zinc blende cadmium telluride (space group F$\bar{4}$3m), Ag at an interstitial site
functional: DFT-HSE06
nearest-neighbor Ag-Te distance (charge state +1): 2.87 Å